DFT results

Task: estimate the PBEsol result for AgAl (space group P2_1/m, #11).
Answer: density of states within about 0.2 eV of the Fermi level 0.232 states/eV per atom

Task: estimate the r2SCAN result for Li substituting for Al in AlCoMn2 (space group F-43m, #216) (1 out of 8).
Answer: net spin moment of the cell 62 μB and largest spin moment on one atom 3.599 μB

Task: estimate the GAM result for Ag2AuIn (space group P4/mmm, #123).
Answer: density of states within about 0.4 eV of the Fermi level 0.308 states/eV per atom

Q: What does r2SCAN give for CNbTi (space group R3m, #160)?
A: The formation energy is -0.66 eV/atom.

Q: What does HSE06 give for Br substituting for O (site 1 of 2) in hexagonal BaTiO3 (space group P63/mmc) (1 in 18)?
A: The theoretical gap between filled and empty levels is 0.000 eV.

Task: estimate the r2SCAN+SOC result for a GeSi2Sn(010) slab (space group Fmm2, #42) (hydrogen-terminated film, 9.7 Å thick) (remark: doubtful: it includes the strain energy of another functional's geometry).
Answer: surface energy relative to the bulk and H2 molecules 0.300 J/m²

Task: estimate the HSE06 result for a neutral vacant Sb site (site 1 of 3) in Ca2CuRh3Sb4 (space group P-4m2, #115) (supercell of 30 atoms).
Answer: density of states within about 0.4 eV of the Fermi level 0.467 states/eV per atom

Task: estimate the PBEsol result for a neutral Co vacancy (site 3 of 3) in CrCo7 (space group P-6m2) (24-atom cell) (remark: doubtful).
Answer: density of states within about 0.4 eV of the Fermi level 1.119 states/eV per atom, spin polarisation near the Fermi level -30.77 %, net spin moment of the cell 19.48 μB and largest spin moment on one atom 1.707 μB

Q: What does r2SCAN give for a CrMnV2(110) slab (space group Fm-3m, #225) (6.1 Å thick film)?
A: The theoretical band gap is 0.00 eV.

Q: What does r2SCAN+SOC give for a neutral vacant Y site (next to 2 Bi, 3 Ga and 10 Y) in Bi3Ga3Y10 (space group P-62m, #189) (supercell size: 32 atoms, reference: pure elements) (remark: doubtful: it includes the strain energy of another functional's geometry)?
A: The formation energy is 3.29 eV.

Q: What does PBEsol+DMFT give for Al2Fe5Si (space group Fmmm, #69)?
A: The largest lasting moment of a d shell in the paramagnet is 2.050 μB and the largest instantaneous moment of a d shell is 2.418 μB.

Q: What does SCAN+rVV10 give for CdTe2Zn (space group I-42d, #122)?
A: The formation energy is -0.44 eV/atom.

Task: estimate the r2SCAN result for Ag7Cu3 (space group P4/mmm, #123).
Answer: formation energy 0.03 eV/atom

Q: What does r2SCAN give for a neutral vacant Sc site (next to 6 Hf and 6 Sc) in Hf2Sc7 (space group P-31m, #162) (supercell of 27 atoms)?
A: The mean outward shift of the defect site's first shell of neighbours is 0.036 Å and the largest shift of a host atom is 0.084 Å.

Task: estimate the PBEsol result for Li4Ba2Cd4SiGe3 (space group Cm).
Answer: density of states within about 0.4 eV of the Fermi level 0.265 states/eV per atom and energy of mixing from Li2BaCd2Ge2 and Li2BaCd2Si2 in the R-3m structure 0.464 meV/atom

Task: estimate the HSE06 result for the (110) surface of NiBiO4 (space group I41md) (9.5 Å film).
Answer: ionization energy 7.83 eV

Task: estimate the r2SCAN result for a CdMgSSe(100) slab (space group Pmn2_1, #31) (6.2 Å thick film).
Answer: surface energy 0.49 J/m2

Task: estimate the r2SCAN result for a CaSn2(11-20) slab (space group R-3m, #166) (6.6 Å thick film).
Answer: surface energy 0.78 J/m2

Task: estimate the HSE06 result for a HgMgS2(010) slab (space group Cm, #8) (4.1 Å thick film).
Answer: electron affinity 3.58 eV

Task: estimate the PBEsol result for a neutral Sn self-interstitial in Ca2InIr2Sn3 (space group Cm, #8) (supercell size: 32 atoms, reference: pure elements).
Answer: formation energy 2.69 eV

Q: What does WC give for a neutral S self-interstitial in Cd3Hg3S5Se (space group P1, #1) (supercell size: 36 atoms, reference: pure elements) (remark: doubtful: it includes the strain energy of another functional's geometry)?
A: The formation energy is 1.59 eV.

Task: estimate the OFR2 result for a neutral vacant Ga site (site 1 of 3) in As2Ga3InN2 (space group Pm, #6) (supercell size: 32 atoms, reference: pure elements) (remark: doubtful: it includes the strain energy of another functional's geometry).
Answer: formation energy 1.93 eV

Task: estimate the r2SCAN+rVV10+SOC result for a neutral Se vacancy (next to 3 Hf) in HfTaS2Se2 (space group P3m1) (24-atom cell).
Answer: density of states within about 0.4 eV of the Fermi level 0.478 states/eV per atom

Q: What does PBEsol give for UCu2Ge2 (space group I4/mmm)?
A: The volume is 16.2 Å³/atom.